Formula & Space group & Functional & Result \\
\hline
trigonal ordered Hf0.75Zr0.25Al2 & P3m1 & r2SCAN meta-GGA & interband ε2 (3 eV) 21; interband ε2 (5 eV) 10 \\
BaCeAuSe3 & Cmcm & r2SCAN+rVV10 & mean electron mass 1.60 electron masses \\
Gd3Pd7P4 & C2/m & r2SCAN meta-GGA & log moment slope with log volume 0.02; hydrostatic bulk modulus 139 GPa \\
InBi & P63/m & r2SCAN+rVV10 & mean Bader charge (In) 0.09 e; mean Bader charge (Bi) -0.09 e \\
monoclinic C2H2Cu3I2N3 & P2/c & r2SCAN+rVV10 & energy of formation 0.0 eV per atom \\
tetragonal Cu3HfPt4 & I4/mmm & r2SCAN meta-GGA & nearest neighbours (Pt–Cu) 2.63 Å; nearest neighbours (Hf–Pt) 2.74 Å \\
double perovskite Ca2CrO6Sb & - & HSE06 hybrid DFT & theoretical band gap 3.6 eV \\
monoclinic N4ScZr5 & C2/m & r2SCAN meta-GGA & elastic constant (C11) 351 GPa; elastic constant (C12) 114 GPa; elastic constant (C13) 127 GPa; elastic constant (C22) 351 GPa; elastic constant (C23) 69.5 GPa; elastic constant (C33) 308 GPa \\